CCSD(T)//PBE0-D3(BJ) run on gas-phase reaction CrO2(OEt)2 → CrO2(OEt) + OEt (remark: not checked against measurements) finished: BDE_298 = 315.2 kJ mol⁻¹
CCSD(T)//PBE0-D3(BJ) run on the gas-phase reaction AlMe(OMe)2 → AlMe(OMe) + OMe (remark: not checked against measurements) finished: BDE_298 = 485.6 kJ mol⁻¹
CCSD(T)//PBE0-D3(BJ) run on gas-phase reaction TiI4 → TiI3 + I finished: BDE_298 = 249.1 kJ mol⁻¹
ωB97M-V//PBE0-D3(BJ) run on gas-phase reaction ZrF4(NCMe) → ZrF4 + MeCN, NCMe: acetonitrile (remark: not checked against measurements) finished: BDE_298 = 71.1 kJ mol⁻¹, Gibbs free energy of reaction at 298 K and 1 bar = 34 kJ mol⁻¹, Gibbs free energy of reaction at 500 K and 1 bar = 5 kJ mol⁻¹, Gibbs free energy of reaction at 700 K and 1 bar = -22 kJ mol⁻¹
r2SCAN-D4//PBE0-D3(BJ) run on the gas-phase reaction BiCl2(SH) → BiCl2 + SH (remark: not checked against measurements) finished: BDE_298 = 224.6 kJ mol⁻¹
ωB97M(2)//PBE0-D3(BJ) run on the gas-phase reaction MnH(CO)5 → MnH(CO)4 + CO (remark: this method missed its lab check) finished: BDE_298 = 214.4 kJ mol⁻¹
ωB97M-V//PBE0-D3(BJ) run on the gas-phase reaction BCl(OH)2 → BCl(OH) + OH (remark: not checked against measurements) finished: BDE_298 = 619.1 kJ mol⁻¹, Gibbs free energy of reaction at 298 K and 1 bar = 569 kJ mol⁻¹, Gibbs free energy of reaction at 500 K and 1 bar = 534 kJ mol⁻¹, Gibbs free energy of reaction at 700 K and 1 bar = 500 kJ mol⁻¹
ωB97M(2)//PBE0-D3(BJ) run on gas-phase reaction Fe(CO)4(py) → Fe(CO)3(py) + CO, py: pyridine (remark: this method missed its lab check; far from the other functionals; a ground state's spin is unsure) finished: BDE_298 = 216.0 kJ mol⁻¹
ωB97M(2)//PBE0-D3(BJ) run on gas-phase reaction BEt2 → BEt + Et (remark: not checked against measurements) finished: BDE_298 = 307.4 kJ mol⁻¹
r2SCAN-D4//PBE0-D3(BJ) run on the gas-phase reaction BiH2(hmds) → BiH2 + hmds, hmds: bis(trimethylsilyl)amido (remark: not checked against measurements) finished: BDE_298 = 216.0 kJ mol⁻¹
ωB97M(2)//PBE0-D3(BJ) run on gas-phase reaction Hf(NMe2)3(OSiMe3) → Hf(NMe2)3 + OSiMe3 (remark: not checked against measurements) finished: BDE_298 = 593.6 kJ mol⁻¹
PBE0-D3(BJ) run on the gas-phase reaction WF6(OH2) → WF6 + H2O (remark: this method missed its lab check; a ligand is only loosely held) finished: BDE_298 = 2.6 kJ mol⁻¹, entropy of reaction at 298 K and 1 bar = 60 J/(mol K)
CCSD(T)//PBE0-D3(BJ) run on gas-phase reaction Ga(dmap) → Ga + dmap, dmap: 1-dimethylamino-2-propoxo (remark: not checked against measurements) finished: BDE_298 = 443.9 kJ mol⁻¹
r2SCAN-D4//PBE0-D3(BJ) run on the gas-phase reaction Zr(SiMe3)4 → Zr(SiMe3)3 + SiMe3 (remark: not checked against measurements) finished: BDE_298 = 219.7 kJ mol⁻¹
ωB97M(2)//PBE0-D3(BJ) run on gas-phase reaction Cr(CO)5(NH3) → Cr(CO)5 + NH3 (remark: this method missed its lab check) finished: BDE_298 = 133.0 kJ mol⁻¹
CCSD(T)//PBE0-D3(BJ) run on gas-phase reaction GaCl2(iPr-amd) → GaCl2 + iPr-amd, iPr-amd: N,N'-diisopropylacetamidinato (remark: not checked against measurements) finished: BDE_298 = 427.7 kJ mol⁻¹
r2SCAN-D4//PBE0-D3(BJ) run on gas-phase reaction InBr → In + Br (remark: not checked against measurements; spin-orbit coupling is treated only roughly) finished: BDE_298 = 379.5 kJ mol⁻¹
CCSD(T)//PBE0-D3(BJ) run on the gas-phase reaction Ni(CO)3(NH3) → Ni(CO)2(NH3) + CO (remark: the program warned about an electronic state) finished: BDE_298 = 120.9 kJ mol⁻¹
CCSD(T)//PBE0-D3(BJ) run on gas-phase reaction SnHBr3 → SnBr3 + H finished: BDE_298 = 284.9 kJ mol⁻¹
ωB97M-V//PBE0-D3(BJ) run on the gas-phase reaction ReCp(CO)2(PMe3) → ReCp(CO)(PMe3) + CO (remark: not checked against measurements; a ground state's spin is unsure) finished: BDE_298 = 297.7 kJ mol⁻¹, Gibbs free energy of reaction at 298 K and 1 bar = 248 kJ mol⁻¹, Gibbs free energy of reaction at 500 K and 1 bar = 213 kJ mol⁻¹, Gibbs free energy of reaction at 700 K and 1 bar = 179 kJ mol⁻¹
CCSD(T)//PBE0-D3(BJ) run on the gas-phase reaction TeMe(SiH3) → TeMe + SiH3 (remark: spin-orbit coupling is treated only roughly) finished: BDE_298 = 254.3 kJ mol⁻¹
ωB97M-V//PBE0-D3(BJ) run on gas-phase reaction NbF4Br → NbF4 + Br (remark: not checked against measurements) finished: BDE_298 = 267.7 kJ mol⁻¹, Gibbs free energy of reaction at 298 K and 1 bar = 227 kJ mol⁻¹, Gibbs free energy of reaction at 500 K and 1 bar = 199 kJ mol⁻¹, Gibbs free energy of reaction at 700 K and 1 bar = 170 kJ mol⁻¹
r2SCAN-D4//PBE0-D3(BJ) run on gas-phase reaction SnH2(PMe3) → SnH2 + PMe3 (remark: not checked against measurements) finished: BDE_298 = 130.0 kJ mol⁻¹
ωB97M(2)//PBE0-D3(BJ) run on the gas-phase reaction SiH3(CH2tBu) → SiH3 + CH2tBu finished: BDE_298 = 362.1 kJ mol⁻¹
PBE0-D3(BJ) run on gas-phase reaction PH2Me → PH2 + Me finished: BDE_298 = 295.0 kJ mol⁻¹, entropy of reaction at 298 K and 1 bar = 149 J/(mol K)
r2SCAN-D4//PBE0-D3(BJ) run on gas-phase reaction V(NtBu)(NH2)3 → V(NtBu)(NH2)2 + NH2 (remark: not checked against measurements) finished: BDE_298 = 319.8 kJ mol⁻¹
PBE0-D3(BJ) run on gas-phase reaction FeCpEt(CO)2 → FeEt(CO)2 + Cp (remark: not checked against measurements) finished: BDE_298 = 297.7 kJ mol⁻¹, entropy of reaction at 298 K and 1 bar = 213 J/(mol K)
ωB97M(2)//PBE0-D3(BJ) run on gas-phase reaction Sn(SiCl3)Cl3 → SnCl3 + SiCl3 finished: BDE_298 = 260.3 kJ mol⁻¹
CCSD(T)//PBE0-D3(BJ) run on gas-phase reaction GaH → Ga + H (remark: not checked against measurements) finished: BDE_298 = 274.3 kJ mol⁻¹
PBE0-D3(BJ) run on gas-phase reaction GaCl(NH2)2 → GaCl(NH2) + NH2 (remark: not checked against measurements) finished: BDE_298 = 356.7 kJ mol⁻¹, entropy of reaction at 298 K and 1 bar = 163 J/(mol K)
PBE0-D3(BJ) run on the gas-phase reaction TeHMe → TeH + Me (remark: spin-orbit coupling is treated only roughly) finished: BDE_298 = 219.0 kJ mol⁻¹, entropy of reaction at 298 K and 1 bar = 129 J/(mol K)
ωB97M(2)//PBE0-D3(BJ) run on gas-phase reaction GaCl2(OiPr) → GaCl2 + OiPr (remark: not checked against measurements) finished: BDE_298 = 374.6 kJ mol⁻¹